First-principles data

According to DD-r²SCAN, Bi on Si's site next to interstitial Si in diamond cubic Si (Fd-3m) (net spin 1 μB at charge +2 and 0 μB at charge +1, in a metastable form at charge +1) (remark: one charge is never the lowest (negative U); it has rearranged away from the named sites; the pair isn't bound at some charges; from an extrapolated curve; such barriers missed their lab check, and real ones can be far lower) has a classical barrier to hole trapping by the defect in charge state +1, from configuration-coordinate curves of 0.01 eV. According to HSE06, a V_Zn center in monoclinic IGZO (P2/m) (no cation disorder, net spin moment 0 μB in charge state 0 and 1 μB in charge state -1, charge state 0 being a metastable configuration) (remark: one charge is never the lowest (negative U); may be a broken-symmetry spin state; the carrier's state changes on the way, so the curve is extrapolated; the carrier changes its orbital on the way; from an extrapolated curve; such barriers missed their lab check, and real ones can be far lower) has an electron capture barrier Eb (classical, CCD, initial charge state q = 0) of 0.46 eV and an Eb (Marcus), electron capture, q = 0 of 0.51 eV. At the r²SCAN level, a nearest-neighbor Bi_Ge–O_i pair in diamond-cubic germanium (overall spin moment 1 μB when the defect charge is 0, 0 μB when it is -1) (remark: one charge is never the lowest (negative U); the pair isn't bound at some charges; the carrier changes its orbital on the way; from an extrapolated curve; such barriers missed their lab check, and real ones can be far lower) shows an electron capture barrier Eb (classical, CCD, initial charge state q = 0) of 0.01 eV and a classical barrier to hole trapping by the defect in charge state -1, from configuration-coordinate curves of 0.00 eV. At the r²SCAN level, Si on Al's site in θ-Al2O3 (C2/m) (on the Al site with 4 O neighbours at a mean 1.77 Å, net spin 0 μB at charge +1 and 1 μB at charge 0) (remark: one charge is never the lowest (negative U); from an extrapolated curve; such barriers missed their lab check, and real ones can be far lower) shows an electron capture barrier Eb (classical, CCD, initial charge state q = +1) of 0.54 eV, an Eb (Marcus), electron capture, q = +1 of 0.54 eV and a Marcus hole-capture barrier, q = 0 of 0.72 eV. At the HSE06 level, Mg on Si's site next to Mg on Si's site in 4H-SiC (P63mc) (on the hexagonal site of Si and the quasi-cubic site of Si, net spin 3 μB at charge -1 and 2 μB at charge -2, in a metastable form at charge -2) (remark: the spin is unsure; the pair isn't bound at some charges; the carrier changes its orbital on the way; from an extrapolated curve; such barriers missed their lab check, and real ones can be far lower) shows an electron capture barrier Eb (classical, CCD, initial charge state q = -1) of 1.55 eV. According to HISS, Sb on Zn's site in ZnTe (F-43m) (net spin 0 μB at charge +1 and 1 μB at charge 0) (remark: one vibration describes it poorly; from an extrapolated curve; such barriers missed their lab check, and real ones can be far lower) has an electron capture barrier Eb (classical, CCD, initial charge state q = +1) of 0.05 eV. At the HSE06 level, a Sb_Hf center in hafnon (hafnium orthosilicate) (overall spin moment 1 μB when the defect charge is 0, 0 μB when it is -1) (remark: one charge is never the lowest (negative U); such barriers missed their lab check, and real ones can be far lower) shows an electron capture barrier Eb (classical, CCD, initial charge state q = 0) of 1.59 eV, an Eb (Marcus), electron capture, q = 0 of 1.82 eV, a classical barrier to hole trapping by the defect in charge state -1, from configuration-coordinate curves of 1.16 eV and a Marcus hole-capture barrier, q = -1 of 0.84 eV. According to r²SCAN, a Ga_Zr center in m-zirconium dioxide (spin magnetic moments of 2 and 1 μB in charge states +1 and 0, respectively, metastable in charge state 0) (remark: the same atoms are lower as another defect; the host also self-traps holes; from an extrapolated curve; such barriers missed their lab check, and real ones can be far lower) has a classical barrier to hole trapping by the defect in charge state 0, from configuration-coordinate curves of 0.21 eV and a Marcus hole-capture barrier, q = 0 of 0.22 eV. According to DD-r²SCAN, a nearest-neighbor V_Ga–F_i pair in wurtzite gallium(III) nitride (overall spin moment 2 μB when the defect charge is 0, 1 μB when it is -1) (remark: the same atoms are lower as another defect; the spin is unsure; the carrier changes its orbital on the way; from an extrapolated curve; such barriers missed their lab check, and real ones can be far lower) has an electron capture barrier Eb (classical, CCD, initial charge state q = 0) of 0.56 eV. According to r²SCAN, a Zn_In center in bixbyite indium(III) oxide (Ia-3) (In site, CN = 6 (O), d_avg = 2.19 Å, M = 1 μB (q = 0), 0 μB (q = -1), metastable at q = 0) (remark: the same atoms are lower as another defect; the host also self-traps holes; from an extrapolated curve; such barriers missed their lab check, and real ones can be far lower) has a classical barrier to hole trapping by the defect in charge state -1, from configuration-coordinate curves of 0.01 eV and a Marcus hole-capture barrier, q = -1 of 0.00 eV. According to HSE06, a nearest-neighbor C_O–H_i pair in ordered Hf0.5Zr0.5O2 (Pc) (on the O sublattice with 1 Hf and 2 Zr neighbours, average bond length 2.11 Å, total magnetization 0 μB for q = +3 and 1 μB for q = +2, in a metastable structure at q = +2) (remark: it has rearranged away from the named sites; one charge is never the lowest (negative U); the carrier changes its orbital on the way; from an extrapolated curve; such barriers missed their lab check, and real ones can be far lower) has an electron capture barrier Eb (classical, CCD, initial charge state q = +3) of 0.01 eV. At the HSE06 level, a P_Al center in wurtzite aluminum nitride (spin magnetic moments of 1 and 0 μB in charge states +1 and 0, respectively, metastable in charge state +1) (remark: one charge is never the lowest (negative U); such barriers missed their lab check, and real ones can be far lower) shows an electron capture barrier Eb (classical, CCD, initial charge state q = +1) of 0.09 eV, an Eb (Marcus), electron capture, q = +1 of 0.11 eV, a classical barrier to hole trapping by the defect in charge state 0, from configuration-coordinate curves of 1.35 eV and a Marcus hole-capture barrier, q = 0 of 0.39 eV. According to DD-r²SCAN, a nearest-neighbor C_Si–V_N pair in beta-silicon nitride (N site, CN = 3 (Si), d_avg = 1.74 Å, M = 1 μB (q = 0), 0 μB (q = -1), metastable at q = 0) (remark: from an extrapolated curve; such barriers missed their lab check, and real ones can be far lower) has a classical barrier to hole trapping by the defect in charge state -1, from configuration-coordinate curves of 2.49 eV. According to DD-r²SCAN, a Cd_Ge center in argutite (germania) (overall spin moment 1 μB when the defect charge is -1, 0 μB when it is -2) (remark: such barriers missed their lab check, and real ones can be far lower) has an electron capture barrier Eb (classical, CCD, initial charge state q = -1) of 1.40 eV, an Eb (Marcus), electron capture, q = -1 of 1.72 eV and a Marcus hole-capture barrier, q = -2 of 0.38 eV. At the DD-r²SCAN level, a Cr_Ti center in anatase (titania) (overall spin moment 2 μB when the defect charge is +2, 1 μB when it is +1) (remark: the same atoms are lower as another defect; the spin is unsure; the host also self-traps holes; from an extrapolated curve; such barriers missed their lab check, and real ones can be far lower) shows a classical barrier to hole trapping by the defect in charge state +1, from configuration-coordinate curves of 0.02 eV and a Marcus hole-capture barrier, q = +1 of 0.02 eV. According to DD-r²SCAN, Mn on B's site in BN (F-43m) (net spin 1 μB at charge +1 and 2 μB at charge 0, in a metastable form at charge 0) (remark: a lower electronic state was found; a real capture probably passes through an excited state; such barriers missed their lab check, and real ones can be far lower) has a classical barrier to hole trapping by the defect in charge state 0, from configuration-coordinate curves of 1.42 eV and a Marcus hole-capture barrier, q = 0 of 1.15 eV. At the DD-r²SCAN level, O on As's site next to a vacancy of As in zinc-blende GaAs (F-43m) (net spin 0 μB at charge 0 and 1 μB at charge -1) (remark: one charge is never the lowest (negative U); the same atoms are lower as another defect; such barriers missed their lab check, and real ones can be far lower) shows an electron capture barrier Eb (classical, CCD, initial charge state q = 0) of 0.02 eV, an Eb (Marcus), electron capture, q = 0 of 0.02 eV and a Marcus hole-capture barrier, q = -1 of 0.46 eV. At the DD-r²SCAN level, Sb on Ga's site in zinc-blende GaSb (F-43m) (net spin 1 μB at charge +1 and 0 μB at charge 0) (remark: such barriers missed their lab check, and real ones can be far lower) shows an electron capture barrier Eb (classical, CCD, initial charge state q = +1) of 0.01 eV, an Eb (Marcus), electron capture, q = +1 of 0.00 eV, a classical barrier to hole trapping by the defect in charge state 0, from configuration-coordinate curves of 1.23 eV and a Marcus hole-capture barrier, q = 0 of 1.57 eV. According to r²SCAN, a Pb_Zn center in cubic zinc sulphide (overall spin moment 1 μB when the defect charge is +1, 0 μB when it is 0) (remark: such barriers missed their lab check, and real ones can be far lower) has an electron capture barrier Eb (classical, CCD, initial charge state q = +1) of 1.38 eV, an Eb (Marcus), electron capture, q = +1 of 1.81 eV, a classical barrier to hole trapping by the defect in charge state 0, from configuration-coordinate curves of 0.10 eV and a Marcus hole-capture barrier, q = 0 of 0.07 eV. According to DD-r²SCAN, a H_i center in wurtzite beryllia (spin magnetic moments of 0 and 1 μB in charge states +1 and 0, respectively, metastable in charge state 0) (remark: one charge is never the lowest (negative U); the carrier changes its orbital on the way; from an extrapolated curve; such barriers missed their lab check, and real ones can be far lower) has an electron capture barrier Eb (classical, CCD, initial charge state q = +1) of 0.01 eV. According to HSE06, a nearest-neighbor V_Ga–H_i pair in β-gallium(III) oxide (Ga site, CN = 4 (O), d_avg = 1.84 Å, M = 1 μB (q = -1), 0 μB (q = -2), metastable at q = -1) (remark: the carrier changes its orbital on the way; such barriers missed their lab check, and real ones can be far lower) has an electron capture barrier Eb (classical, CCD, initial charge state q = -1) of 0.32 eV and an Eb (Marcus), electron capture, q = -1 of 0.43 eV. At the DD-r²SCAN level, Pd on C's site in C (Fd-3m) (net spin 0 μB at charge +2 and 1 μB at charge +1) (remark: such barriers missed their lab check, and real ones can be far lower) shows a classical barrier to hole trapping by the defect in charge state +1, from configuration-coordinate curves of 0.83 eV and a Marcus hole-capture barrier, q = +1 of 0.55 eV. At the HSE06 level, a C_O center in hexagonal lanthana (P-3m1) (overall spin moment 2 μB when the defect charge is 0, 1 μB when it is -1) (remark: the carrier changes its orbital on the way; the host also self-traps holes; from an extrapolated curve; such barriers missed their lab check, and real ones can be far lower) shows a classical barrier to hole trapping by the defect in charge state -1, from configuration-coordinate curves of 1.74 eV. According to r²SCAN, S on O's site next to interstitial H in alpha-quartz SiO2 (P3221) (net spin 1 μB at charge +2 and 0 μB at charge +1, in a metastable form at charge +1) (remark: the same atoms are lower as another defect; the pair isn't bound at some charges; one charge would lose its carrier to a band; such barriers missed their lab check, and real ones can be far lower) has a classical barrier to hole trapping by the defect in charge state +1, from configuration-coordinate curves of 0.55 eV. At the r²SCAN level, Y on Hf's site next to a vacancy of O in monoclinic HfO2 (P21/c) (on the O site with 3 Hf neighbours at a mean 2.08 Å, net spin 0 μB at charge +1 and 1 μB at charge 0, in a metastable form at charge 0) (remark: the host also self-traps holes; such barriers missed their lab check, and real ones can be far lower) shows a classical barrier to hole trapping by the defect in charge state 0, from configuration-coordinate curves of 0.91 eV and a Marcus hole-capture barrier, q = 0 of 0.72 eV. According to HSE06, Ni on Mg's site in MgO (Fm-3m) (net spin 0 μB at charge +2 and 1 μB at charge +1) (remark: such barriers missed their lab check, and real ones can be far lower) has a classical barrier to hole trapping by the defect in charge state +1, from configuration-coordinate curves of 0.11 eV and a Marcus hole-capture barrier, q = +1 of 0.11 eV.